2H-MoS2 (P63/mmc) with Sb on 1% of the S sites (3.7×10²⁰ cm⁻³), bulk layered crystal, periodic array of neutral dopants, at the undoped r2SCAN+rVV10 lattice, site symmetry 3m by r2SCAN+rVV10 (remark: not checked against measurements) → average Sb nearest-neighbor distance 2.727 angstrom, Sb offset from the regular lattice position 0.40 angstrom, average nearest-neighbor distance of the replaced atom in the undoped crystal 2.405 angstrom
Sb_Ga-substituted α-Ga2O3 (R-3c) at an Sb fraction of 1.56% on the Ga site, 6.5×10²⁰ cm⁻³, periodic array of neutral dopants, at the undoped r2SCAN lattice, site symmetry 3 by r2SCAN (remark: not checked against measurements) → average Sb nearest-neighbor distance 2.204 angstrom, shortest bond length around Sb 2.161 angstrom, longest bond distance from Sb to its first coordination shell 2.248 angstrom, Sb offset from the regular lattice position 0.19 angstrom, average nearest-neighbor distance of the replaced atom in the undoped crystal 1.999 angstrom